formula, system, theory, remark, result
amorphous indium gallium zinc oxide with an atomic ratio of In:Ga:Zn = 1:1:2, "O atom (bonded to 1 In, 1 Ga and 1 Zn; 3.26 Å from the defect) at an O vacancy holding one H (charge +1; as H on metal; the missing O was bonded to 2 Ga and 1 Zn; nearest metals Ga at 1.8 Å, Ga at 2.1 Å, Ga at 3.2 Å, Zn at 3.4 Å and Zn at 3.4 Å)", HSE06 on r2SCAN geometries, such values missed their lab check; a learned potential made the glass; includes a lasting rearrangement of the glass, C_Q(¹⁷O) 5.14 MHz
amorphous InGaZnO4 (cooled at 3 K/ps), "O atom (bonded to 1 In, 1 Ga and 2 Zn at 1.84 to 2.36 Å), defect-free, quenched sample 4", LAK on r2SCAN geometries, such values missed their lab check; a learned potential made the glass, C_Q(¹⁷O) -3.67 MHz
amorphous In-Ga-O with In:Ga = 3:1, "O atom (bonded to 2 In and 1 Ga; 2.44 Å from the defect) at an O vacancy holding two H (charge 0; as two H on metals; the missing O was bonded to 1 In and 2 Ga; nearest metals Ga at 1.8 Å, In at 2.2 Å, Ga at 2.5 Å, Ga at 2.9 Å and Ga at 3.5 Å)", r2SCAN, such values missed their lab check; a learned potential made the glass, C_Q(¹⁷O) 4.49 MHz; electric-field-gradient (EFG) asymmetry η 0.80
amorphous indium gallium zinc oxide with an atomic ratio of In:Ga:Zn = 3:1:2, "O atom (bonded to 2 In, 1 Ga and 1 Zn at 1.93 to 2.20 Å), no defects, quench #7", HSE06 on r2SCAN geometries, such values missed their lab check; a learned potential made the glass, C_Q(¹⁷O) 1.07 MHz
amorphous Ga-Zn oxide (Ga:Zn = 2:1), "O atom (bonded to 2 Ga and 1 Zn at 1.83 to 1.98 Å) (the higher in coupling of 2 such), defect-free, quenched sample 2", HSE06 on r2SCAN geometries, such values missed their lab check; a learned potential made the glass, C_Q(¹⁷O) 5.61 MHz
amorphous indium gallium zinc oxide with an atomic ratio of In:Ga:Zn = 5:1:6, "O atom (bonded to 1 Ga and 3 Zn at 1.86 to 2.27 Å), no defects, quench #1", HSE06 on r2SCAN geometries, such values missed their lab check; a learned potential made the glass, C_Q(¹⁷O) 2.86 MHz
amorphous indium gallium zinc oxide with an atomic ratio of In:Ga:Zn = 2:3:1, "O atom (bonded to 1 In, 2 Ga and 1 Zn at 1.84 to 2.25 Å), no defects, quench #2", LAK on r2SCAN geometries, such values missed their lab check; a learned potential made the glass, C_Q(¹⁷O) 2.87 MHz
amorphous indium gallium zinc oxide with an atomic ratio of In:Ga:Zn = 2:1:1, "O atom (bonded to 2 In and 1 Ga; 2.68 Å from the defect) at interstitial H (charge -1; as a hydroxyl; nearest metals Ga at 2.5 Å, Ga at 2.6 Å, In at 2.8 Å, Ga at 3.1 Å and Ga at 3.1 Å)", HSE06 on r2SCAN geometries, "such values missed their lab check; a learned potential made the glass; it may ionize in a larger cell; metals trap two of the electrons, and in HSE06 such forms are almost never as stable as charge +1; includes a lasting rearrangement of the glass", C_Q(¹⁷O) 5.34 MHz
amorphous indium gallium zinc oxide with an atomic ratio of In:Ga:Zn = 3:1:1, "O atom (bonded to 2 In, 1 Ga and 1 Zn; 3.69 Å from the defect) at an O vacancy (charge 0; the missing O was bonded to 2 In, 1 Ga and 1 Zn; nearest metals In at 1.4 Å, Ga at 1.7 Å, Zn at 2.5 Å, In at 2.5 Å and In at 3.7 Å)", HSE06 on r2SCAN geometries, "such values missed their lab check; a learned potential made the glass; the sign means little, as η is near 1", C_Q(¹⁷O) -1.74 MHz
amorphous In-Zn oxide (In:Zn = 1:1), "O atom (bonded to 3 In and 1 Zn; 3.20 Å from the defect) at interstitial H (charge +1; as a hydroxyl; nearest metals In at 2.3 Å, Zn at 2.5 Å, In at 2.6 Å, In at 2.6 Å and In at 2.9 Å)", HSE06 on r2SCAN geometries, such values missed their lab check; a learned potential made the glass, C_Q(¹⁷O) 2.64 MHz
Ga2O3 with an amorphous structure, "O atom (bonded to 3 Ga at 1.83 to 1.95 Å) (the lower in coupling of 2 such), no defects, quench #1", HSE06 on r2SCAN geometries, such values missed their lab check; a learned potential made the glass, C_Q(¹⁷O) -4.86 MHz
amorphous indium gallium zinc oxide with an atomic ratio of In:Ga:Zn = 1:1:4, "O atom (bonded to 1 In, 1 Ga and 1 Zn at 1.86 to 2.06 Å), no defects, quench #1", HSE06 on r2SCAN geometries, such values missed their lab check; a learned potential made the glass, C_Q(¹⁷O) 5.62 MHz
amorphous In-Ga-Zn oxide (In:Ga:Zn = 1:2:1), "O atom (bonded to 1 In and 2 Ga; 2.79 Å from the defect) at an O vacancy holding one H (charge +1; as H on metal; the missing O was bonded to 3 In and 1 Ga; nearest metals In at 1.9 Å, In at 2.5 Å, In at 2.6 Å, Ga at 2.7 Å and Zn at 3.0 Å)", LAK on r2SCAN geometries, such values missed their lab check; a learned potential made the glass; includes a lasting rearrangement of the glass, C_Q(¹⁷O) 5.31 MHz
amorphous In-Ga-Zn oxide (In:Ga:Zn = 2:1:2), "O atom (bonded to 2 Ga and 1 Zn; 3.67 Å from the defect) at an O vacancy (charge 0; the missing O was bonded to 1 In, 1 Ga and 1 Zn; nearest metals Ga at 1.6 Å, Zn at 1.6 Å, In at 2.0 Å, In at 3.5 Å and Ga at 3.6 Å)", HSE06 on r2SCAN geometries, such values missed their lab check; a learned potential made the glass, C_Q(¹⁷O) 4.58 MHz
amorphous indium gallium zinc oxide with an atomic ratio of In:Ga:Zn = 1:3:6, "O atom (bonded to 2 In, 1 Ga and 1 Zn; 2.57 Å from the defect) at an O vacancy holding one H (charge +1; as H on metal; the missing O was bonded to 2 In, 1 Ga and 1 Zn; nearest metals In at 1.8 Å, Zn at 2.2 Å, Ga at 2.2 Å, In at 2.5 Å and Zn at 3.4 Å)", r2SCAN, such values missed their lab check; a learned potential made the glass; includes a lasting rearrangement of the glass, C_Q(¹⁷O) -2.77 MHz; electric-field-gradient (EFG) asymmetry η 0.49